Crystal; Case; Theory; Remark; ⟨d⟩ of the stretching bonds [Å]; k∥ (Cartesian, interatomic, along the bond) [eV/Å²]
H-passivated Si(100)-2×1 surface made up of H–Si–Si–H dimers; "band of the antisymmetric C-H stretch of CH3 bonded to O (the higher in wavenumber of 2 such; 2 modes per cell) at the reacting site after the step Si-H* + Si(nPr)(OMe)3 → Si-Si(nPr)(OMe)2* + MeOH, cell area 1.2 nm²"; r2SCAN+rVV10; the product may have lower forms; 1.092; 30.0